{"compound": "CrF7Pb2", "space_group": "P2_1/c, no. 14", "method": "r2SCAN+U", "sizes of spin moments (with spin-orbit coupling, Cr) [μB]": 2.38, "net spin moment (with spin-orbit coupling) [μB per formula unit]": 3.00}
{"compound": "CsCmGeS4", "space_group": "P2_12_12_1, no. 19", "method": "r2SCAN+rVV10", "sizes of spin moments (with spin-orbit coupling, Cm) [μB]": 6.56}
{"compound": "Cl8CsMn2Pb", "space_group": "P-3, no. 147", "method": "r2SCAN+U+rVV10", "sizes of spin moments (with spin-orbit coupling, Mn) [μB]": 4.18, "net spin moment (with spin-orbit coupling) [μB per formula unit]": 9.00}
{"compound": "PdRh2Sn", "space_group": "Fm-3m, no. 225", "method": "r2SCAN", "sizes of spin moments (with spin-orbit coupling, Rh) [μB]": 0.29, "sizes of spin moments (with spin-orbit coupling, Pd) [μB]": 0.14, "net spin moment (with spin-orbit coupling) [μB per formula unit]": 0.67}
{"compound": "LiNa2NpS4", "space_group": "P2/m, no. 10", "method": "r2SCAN", "sizes of spin moments (with spin-orbit coupling, Np) [μB]": 2.17, "sizes of spin moments (with spin-orbit coupling, S) [μB]": 0.09}
{"compound": "Hg2I8Tc", "space_group": "C2/m, no. 12", "method": "r2SCAN+rVV10", "sizes of spin moments (with spin-orbit coupling, Tc) [μB]": 2.22}
{"compound": "CeNpO8Y2", "space_group": "Pmmm, no. 47", "method": "r2SCAN", "sizes of spin moments (with spin-orbit coupling, Np) [μB]": 1.00, "net spin moment (with spin-orbit coupling) [μB per formula unit]": 0.96}
{"compound": "W8Mn", "space_group": "I4/mmm", "method": "r2SCAN", "sizes of spin moments (with spin-orbit coupling, Mn) [μB]": 2.95, "net spin moment (with spin-orbit coupling) [μB per formula unit]": 2.32}
{"compound": "Br6CuIrNa", "space_group": "P-31c, no. 163", "method": "r2SCAN+rVV10", "sizes of spin moments (with spin-orbit coupling, Cu) [μB]": 0.41, "net spin moment (with spin-orbit coupling) [μB per formula unit]": 0.94}
{"compound": "F4LiU", "space_group": "C2/c, no. 15", "method": "r2SCAN+U", "sizes of spin moments (with spin-orbit coupling, U) [μB]": 2.43}
{"compound": "CoHfNbSi2", "space_group": "C2/m, no. 12", "method": "r2SCAN", "sizes of spin moments (with spin-orbit coupling, Co) [μB]": 0.79}
{"compound": "Au3CoPd12", "space_group": "P4/mmm, no. 123", "method": "r2SCAN", "sizes of spin moments (with spin-orbit coupling, Co) [μB]": 2.33, "net spin moment (with spin-orbit coupling) [μB per formula unit]": 4.50}
{"compound": "I6In2NpTl", "space_group": "R3, no. 146", "method": "r2SCAN+U", "sizes of spin moments (with spin-orbit coupling, Np) [μB]": 3.74, "net spin moment (with spin-orbit coupling) [μB per formula unit]": 3.89}
{"compound": "InIrO6Sr2", "space_group": "Fm-3m, no. 225", "method": "r2SCAN", "sizes of spin moments (with spin-orbit coupling, Ir) [μB]": 0.69, "net spin moment (with spin-orbit coupling) [μB per formula unit]": 1.63}
{"compound": "FeLaSn3", "space_group": "I4mm, no. 107", "method": "r2SCAN", "sizes of spin moments (with spin-orbit coupling, Fe) [μB]": 2.08, "net spin moment (with spin-orbit coupling) [μB per formula unit]": 1.31}
{"compound": "LiO10Pa4", "space_group": "I4/m, no. 87", "method": "r2SCAN", "sizes of spin moments (with spin-orbit coupling, Pa) [μB]": 0.10, "net spin moment (with spin-orbit coupling) [μB per formula unit]": 0.49}
{"compound": "Fe7Pt6", "space_group": "R-3m", "method": "r2SCAN", "sizes of spin moments (with spin-orbit coupling, Pt) [μB]": 0.33, "net spin moment (with spin-orbit coupling) [μB per formula unit]": 22.23}
{"compound": "Os2UZn20", "space_group": "Fd-3m, no. 227", "method": "r2SCAN", "sizes of spin moments (with spin-orbit coupling, U) [μB]": 2.11}
{"compound": "CCoLa2Pt", "space_group": "P4/mmm, no. 123", "method": "r2SCAN", "sizes of spin moments (with spin-orbit coupling, Co) [μB]": 1.15}
{"compound": "CrFr4Po4", "space_group": "I-42m, no. 121", "method": "r2SCAN+rVV10", "sizes of spin moments (with spin-orbit coupling, Cr) [μB]": 3.12}
{"compound": "SnMoO4", "space_group": "Cmmm", "method": "r2SCAN", "sizes of spin moments (with spin-orbit coupling, Mo) [μB]": 1.15, "net spin moment (with spin-orbit coupling) [μB per formula unit]": 2.00}
{"compound": "At6Cs2LiPu", "space_group": "Fm-3m, no. 225", "method": "r2SCAN+rVV10", "sizes of spin moments (with spin-orbit coupling, Pu) [μB]": 4.84, "net spin moment (with spin-orbit coupling) [μB per formula unit]": 4.93}
{"compound": "TiTaO4", "space_group": "Cmm2", "method": "r2SCAN+U", "sizes of spin moments (with spin-orbit coupling, Ti) [μB]": 0.67}
{"compound": "Nb2VW", "space_group": "P4/mmm, no. 123", "method": "r2SCAN", "sizes of spin moments (with spin-orbit coupling, V) [μB]": 1.41}
{"compound": "I6Na2PuRb", "space_group": "R3, no. 146", "method": "r2SCAN+U", "sizes of spin moments (with spin-orbit coupling, Pu) [μB]": 4.76, "net spin moment (with spin-orbit coupling) [μB per formula unit]": 4.86}
{"compound": "N3WYb", "space_group": "C2/c, no. 15", "method": "r2SCAN", "sizes of spin moments (with spin-orbit coupling, Yb) [μB]": 0.77}
{"compound": "CoRhW2", "space_group": "P4/mmm, no. 123", "method": "r2SCAN", "sizes of spin moments (with spin-orbit coupling, Co) [μB]": 1.43}
{"compound": "F8Tl3U", "space_group": "I4/mmm, no. 139", "method": "r2SCAN+U", "sizes of spin moments (with spin-orbit coupling, U) [μB]": 0.81, "net spin moment (with spin-orbit coupling) [μB per formula unit]": 0.93}
{"compound": "BiLaY", "space_group": "P4/nmm, no. 129", "method": "r2SCAN+rVV10", "sizes of spin moments (with spin-orbit coupling, La) [μB]": 0.16, "sizes of spin moments (with spin-orbit coupling, Y) [μB]": 0.21, "net spin moment (with spin-orbit coupling) [μB per formula unit]": 0.11}
{"compound": "AuCoNbZn", "space_group": "P4mm, no. 99", "method": "r2SCAN", "sizes of spin moments (with spin-orbit coupling, Co) [μB]": 1.53}
{"compound": "TlBiCoCl6", "space_group": "P312", "method": "r2SCAN+U+rVV10", "sizes of spin moments (with spin-orbit coupling, Co) [μB]": 2.68, "net spin moment (with spin-orbit coupling) [μB per formula unit]": 3.00}
{"compound": "Tl3Pa2PuTe6", "space_group": "C2/m", "method": "r2SCAN+rVV10", "sizes of spin moments (with spin-orbit coupling, Pa) [μB]": 1.21, "sizes of spin moments (with spin-orbit coupling, Pu) [μB]": 5.07}